We ran r²SCAN on monoclinic Cd$_3$Ag$_2$Au$_4$ (space group C2/m) and found that its mean distance from Cd to its 12 nearest neighbours is 2.962 Å.
When orthorhombic Cd$_2$ZnCuSc$_3$Si$_2$ (space group Amm2) is calculated with r²SCAN, the mean distance from Cd to its 12 nearest neighbours is 2.943 Å.